First-principles data

amorphous InGaZnO₄, H atom (of a hydroxyl; nearest O at 0.999 and 1.59 Å; its O has In at 2.05 Å (which has 5 O), In at 2.15 Å (6 O)) at an O vacancy holding two H (charge +2; as one H on metal and a hydroxyl; the missing O was bonded to 3 In and 1 Zn; nearest metals Zn at 1.7 Å, In at 2.2 Å, In at 2.3 Å, In at 2.5 Å and Zn at 3.0 Å) / LAK on r2SCAN geometries (remark: such values missed their lab check, which had only other elements; a learned potential made the glass) / ²H NMR quadrupolar coupling parameter C_Q 0.187 MHz / EFG asymmetry parameter η 0.14